DFT results

Calculations on the (100) surface of Ir2CoNi in I-4m2, No. 119 (t_film = 3.6 Å) with DFT-r2SCAN (remark: doubtful: the reference from which the result counts may be unsound) yield a surface energy per unit area of 2.42 J m-2. With DFT-r2SCAN, we obtain for HfWRuC in P-6m2, No. 187 a DOS within ~0.4 eV of E_F of 0.498 states/eV per atom. Calculations on the (10-10) surface of YScO2 in R-3m, No. 166 (t_film = 10.2 Å) with DFT-r2SCAN yield a mean nearest-neighbour distance of 2.053 Å, a film thickness t from the outermost nuclear positions of 9.324 Å and a min. internuclear distance of 1.895 Å. With DFT-PBEsol, we obtain for C replacing B in W2FeB2 in P4/mbm, No. 127 (1 in every 12 substituted) a ΔE_sub of 1.97 eV. Calculations on Ni replacing Ir (site 3 of 4) in V2IrCoGe2 in Pm, No. 6 (1 in every 8 substituted) with DFT-HSE06 (remark: doubtful: it includes the strain energy of another functional's geometry) yield a ΔE_sub of 1.52 eV. With DFT-r2SCAN, we obtain for Ca substituting for Hf in HfO2 in Pca21 (1 in 8) a ΔE_sub of 6.71 eV. As measured, TiO2 (rutile, P42/mnm) has a mean surface energy of 2.2 J/m² (anhydrous surface). Calculations on the (100) surface of ramsdellite TiO2 in Pnma (4.7 Å film) with MS2 (remark: doubtful: it includes the strain energy of another functional's geometry) yield a surface energy per unit area of 0.71 J m-2. With DFT-HSE06, we obtain for Cd2Ge2P3As in C2 a calculated largest energy gap near the Fermi level of 1.394 eV and a calculated highest occupied to lowest unoccupied eigenvalue gap of 1.394 eV. With DFT-HSE06, we obtain for Au replacing Pt in Ir2Rh9Pt in P4/mmm, No. 123 (1 in every 4 substituted) a DOS within ~0.4 eV of E_F of 0.917 states/eV per atom. With DFT-HSE06, we obtain for BaAgGa3 in I4mm, No. 107 a DOS within ~0.2 eV of E_F of 0.360 states/eV per atom. Calculations on Sr2Pd3Au3Ga2 in C2/m, No. 12 with DFT-r2SCAN yield a crystallographic density D_x of 9.854 g/cm³, a mean nearest-neighbour distance of 2.643 Å, an a-axis lattice constant of 8.616 Å, a lattice parameter b of 8.434 Å, a c of 5.681 Å and a conventional unit-cell parameter β of 90.32 deg. With TASK, we obtain for the (110) surface of RuPt2Ni2Al5 in P4mm, No. 99 (t_film = 8.5 Å) a workfunction of 4.58 eV.